Calculations on MgBe3Ge4P8 in C2 (-2.25% biaxial strain in the (001) plane, other dimensions held) with r²SCAN (remark: doubtful: two programs disagree under PBEsol) yield an E_strain of 13.39 meV per atom.
Calculations on V4Mo3Os2 in P-3m1, No. 164 (at 8 GPa) with r²SCAN yield a lattice parameter along the a axis of 4.259 angstrom, a c lattice constant of 7.871 angstrom, a D_calc of 11.71 g/cc, a mean nearest-neighbor separation of 2.587 angstrom and an average Os-site bond length (14 nearest neighbors) of 2.784 angstrom.
With r2SCAN+D3(BJ), we obtain for C5H5NTe3 in P-1, No. 2 an average volume per atom of 14.9 Å3/atom.
With HSE06, we obtain for GeBi2Se2Te2 in R-3m, No. 166 (at 4 GPa) a density of states within about 0.2 eV of the Fermi energy of 0.396 states/eV per atom.